{"compound": "La5Si3", "space_group": "P63/mcm", "system": "on the lattice of La5Ge3", "method": "PBEsol", "mean nearest-neighbor separation [Å]": 3.105, "mean distance between the silicon site and the 11 closest atoms [Å]": 3.383}
{"compound": "ordered PbGeSeTe₀.₅S₀.₅", "space_group": "Pm, no. 6", "system": "constrained to the Sn₂Ge₂Se₂TeS lattice", "method": "rVV10", "mean nearest-neighbor separation [Å]": 2.735, "average distance from the Pb site to its first coordination shell [Å]": 3.219}
{"compound": "Cs2NaYCl6", "space_group": "Fm-3m", "system": "on the lattice of Cs2NaLaCl6", "method": "PBEsol", "mean nearest-neighbor separation [Å]": 2.893, "mean distance between the yttrium site and the 6 closest atoms [Å]": 2.626}
{"compound": "BiScO3", "space_group": "R3c", "system": "on the lattice of BiFeO3", "method": "PBE", "mean nearest-neighbor separation [Å]": 2.093, "mean distance between the scandium site and the 6 closest atoms [Å]": 2.082}
{"compound": "Ti₂MnIr", "space_group": "P4/mmm, no. 123", "system": "constrained to the Ti₂MnCo lattice", "method": "PBEsol", "mean nearest-neighbor separation [Å]": 2.510, "mean distance between the iridium site and the 8 closest atoms [Å]": 2.595}
{"compound": "Be2Zn3S3Se2", "space_group": "R3m", "system": "-2.25% biaxial strain in the (0001) plane, other dimensions held", "method": "PBEsol", "mean nearest-neighbor separation [Å]": 2.230, "shortest bond length from S to its first coordination sphere [Å]": 2.183, "longest center-to-vertex distance in the S coordination polyhedron [Å]": 2.295}
{"compound": "potassium strontium vanadate", "space_group": "Pnma, no. 62", "system": "under biaxial strain of +3% in the (100) plane, other dimensions fixed", "method": "PBE", "mean nearest-neighbor separation [Å]": 1.974, "shortest bond length from Sr to its first coordination sphere [Å]": 2.610, "longest center-to-vertex distance in the Sr coordination polyhedron [Å]": 2.800}
{"compound": "Sc4GeO8", "space_group": "C2/m", "system": "on the lattice of Ga4GeO8", "method": "PBEsol", "mean nearest-neighbor separation [Å]": 1.928, "average distance from the Sc site to its first coordination shell [Å]": 2.073}
{"compound": "antiferrodistortive strontium titanate", "system": "+2% axial strain along [001] at fixed cross-section", "method": "PBEsol", "mean nearest-neighbor separation [Å]": 2.096, "shortest bond length from O to its first coordination sphere [Å]": 1.952, "longest center-to-vertex distance in the O coordination polyhedron [Å]": 1.991}
{"compound": "Ga₃P₂N", "space_group": "Cmc2₁, no. 36", "system": "+2.4% axial strain along [001] at fixed cross-section", "method": "PBEsol", "mean nearest-neighbor separation [Å]": 2.107, "shortest bond length from Ga to its first coordination sphere [Å]": 1.975, "longest center-to-vertex distance in the Ga coordination polyhedron [Å]": 2.037}
{"compound": "TlSe", "space_group": "I4/mcm", "system": "on the lattice of TlTe", "method": "r²SCAN", "mean nearest-neighbor separation [Å]": 3.014, "average distance from the Se site to its first coordination shell [Å]": 2.878}
{"compound": "AuAlO₂", "space_group": "P6₃/mmc, no. 194", "system": "constrained to the AuGaO₂ lattice", "method": "PBE", "mean nearest-neighbor separation [Å]": 2.041, "mean distance between the aluminum site and the 6 closest atoms [Å]": 1.999}
{"compound": "LaIr₃", "space_group": "R-3m, no. 166", "system": "+3% axial strain along [1-100] at fixed cross-section", "method": "r²SCAN", "remark": "doubtful: the cells may differ in a second way, such as a distortion that only some of them made, so their differences needn't come from the stated change", "mean nearest-neighbor separation [Å]": 2.759, "shortest bond length from Ir to its first coordination sphere [Å]": 2.605, "longest center-to-vertex distance in the Ir coordination polyhedron [Å]": 2.822}
{"compound": "manganese telluride", "space_group": "P6₃/mmc, no. 194", "system": "[0001], [11-20] shear strain component = +3.38%", "method": "PBEsol", "mean nearest-neighbor separation [Å]": 2.745, "shortest bond length from Mn to its first coordination sphere [Å]": 2.745, "longest center-to-vertex distance in the Mn coordination polyhedron [Å]": 3.120}
{"compound": "tetragonal BiOBr", "space_group": "P4/nmm", "system": "+1.5% uniaxial strain along [100], other dimensions held", "method": "r2SCAN+D3(BJ)", "mean nearest-neighbor separation [Å]": 2.614, "shortest bond length from O to its first coordination sphere [Å]": 2.325, "longest center-to-vertex distance in the O coordination polyhedron [Å]": 2.341}
{"compound": "ordered MoS₁.₅Se₀.₅", "system": "2D sheet, both in-plane lattice constants changed by +1%", "method": "PBEsol", "mean nearest-neighbor separation [Å]": 2.416, "geometric thickness (center to center of the outermost atoms) [Å]": 3.250, "shortest bond length from Mo to its first coordination sphere [Å]": 2.390, "longest center-to-vertex distance in the Mo coordination polyhedron [Å]": 2.523}
{"compound": "ThNi2", "space_group": "P6/mmm", "system": "on the lattice of ThCu2", "method": "PBEsol", "mean nearest-neighbor separation [Å]": 2.684, "mean distance between the nickel site and the 3 closest atoms [Å]": 2.510}
{"compound": "YAlN₂", "space_group": "P4/mmm, no. 123", "system": "constrained to the ScAlN₂ lattice", "method": "PBEsol", "mean nearest-neighbor separation [Å]": 2.146, "mean distance between the yttrium site and the 6 closest atoms [Å]": 2.149}
{"compound": "ordered Ba₀.₅Sr₀.₅Hf₀.₅Ti₀.₅O₃", "space_group": "P4/nmm, no. 129", "system": "under biaxial strain of -2.25% in the (001) plane, other dimensions fixed", "method": "PBEsol", "mean nearest-neighbor separation [Å]": 2.123, "shortest bond length from Ba to its first coordination sphere [Å]": 2.784, "longest center-to-vertex distance in the Ba coordination polyhedron [Å]": 2.859}
{"compound": "CSi₃", "space_group": "P3m1, no. 156", "system": "+1% axial strain along [0001] at fixed cross-section", "method": "PBE", "mean nearest-neighbor separation [Å]": 2.042, "shortest bond length from Si to its first coordination sphere [Å]": 1.936, "longest center-to-vertex distance in the Si coordination polyhedron [Å]": 2.382}
{"compound": "Mo₃Se₅S", "system": "2D sheet, both in-plane lattice constants changed by -0.75%", "method": "PBE", "mean nearest-neighbor separation [Å]": 2.478, "geometric thickness (center to center of the outermost atoms) [Å]": 3.406, "shortest bond length from Mo to its first coordination sphere [Å]": 2.405, "longest center-to-vertex distance in the Mo coordination polyhedron [Å]": 2.540}
{"compound": "TaWN₂", "space_group": "Imm2, no. 44", "system": "[100], [001] shear strain component = +6.75%", "method": "PBE", "mean nearest-neighbor separation [Å]": 2.190, "shortest bond length from W to its first coordination sphere [Å]": 2.193, "longest center-to-vertex distance in the W coordination polyhedron [Å]": 2.268}
{"compound": "SiO2", "space_group": "C2/c", "system": "+1.6% uniaxial strain along [001], other dimensions held", "method": "PBEsol", "mean nearest-neighbor separation [Å]": 1.616, "shortest bond length from Si to its first coordination sphere [Å]": 1.612, "longest center-to-vertex distance in the Si coordination polyhedron [Å]": 1.622}
{"compound": "beta′-molybdenum trioxide", "space_group": "P2₁/c, no. 14", "system": "under biaxial strain of +1% in the (001) plane, other dimensions fixed", "method": "PBEsol", "mean nearest-neighbor separation [Å]": 1.770, "shortest bond length from O to its first coordination sphere [Å]": 1.733, "longest center-to-vertex distance in the O coordination polyhedron [Å]": 1.908}
{"compound": "TaNbCN", "space_group": "R3m, no. 160", "system": "under biaxial strain of +3% in the (11-20) plane, other dimensions fixed", "method": "LDA", "mean nearest-neighbor separation [Å]": 2.199, "shortest bond length from Ta to its first coordination sphere [Å]": 2.173, "longest center-to-vertex distance in the Ta coordination polyhedron [Å]": 2.305}
{"compound": "antiperovskite Sc₃BPb", "system": "[110], [001] shear strain component = +1.5%", "method": "r²SCAN", "mean nearest-neighbor separation [Å]": 2.526, "shortest bond length from B to its first coordination sphere [Å]": 2.336, "longest center-to-vertex distance in the B coordination polyhedron [Å]": 2.336}
{"compound": "γ-Nb₄N₃", "space_group": "I4/mmm, no. 139", "system": "under biaxial strain of +1.5% in the (110) plane, other dimensions fixed", "method": "PBE", "mean nearest-neighbor separation [Å]": 2.204, "shortest bond length from N to its first coordination sphere [Å]": 2.195, "longest center-to-vertex distance in the N coordination polyhedron [Å]": 2.217}
{"compound": "ScPb₂SbO₆", "space_group": "Fm-3m, no. 225", "system": "under biaxial strain of +4.5% in the (001) plane, other dimensions fixed", "method": "PBEsol", "mean nearest-neighbor separation [Å]": 2.206, "shortest bond length from Sb to its first coordination sphere [Å]": 1.990, "longest center-to-vertex distance in the Sb coordination polyhedron [Å]": 2.046}
{"compound": "SrAl2Si2", "space_group": "P-3m1", "system": "+2% uniaxial strain along [0001], other dimensions held", "method": "PBEsol", "mean nearest-neighbor separation [Å]": 2.654, "shortest bond length from Al to its first coordination sphere [Å]": 2.524, "longest center-to-vertex distance in the Al coordination polyhedron [Å]": 2.604}
{"compound": "ZrTi₂PdSi₄", "space_group": "Pm, no. 6", "system": "under biaxial strain of +1.5% in the (010) plane, other dimensions fixed", "method": "PBEsol", "mean nearest-neighbor separation [Å]": 2.512, "shortest bond length from Pd to its first coordination sphere [Å]": 2.468, "longest center-to-vertex distance in the Pd coordination polyhedron [Å]": 2.846}
{"compound": "ordered Hf₀.₄Zr₀.₆O₂", "space_group": "C2/m, no. 12", "system": "[001], [010] shear strain component = +1.5%", "method": "r²SCAN", "mean nearest-neighbor separation [Å]": 2.182, "shortest bond length from Zr to its first coordination sphere [Å]": 2.191, "longest center-to-vertex distance in the Zr coordination polyhedron [Å]": 2.216}
{"compound": "zirconium nitride", "space_group": "P6₃/mmc, no. 194", "system": "+1% axial strain along [0001] at fixed cross-section", "method": "PBEsol", "mean nearest-neighbor separation [Å]": 2.285, "shortest bond length from N to its first coordination sphere [Å]": 2.285, "longest center-to-vertex distance in the N coordination polyhedron [Å]": 2.285}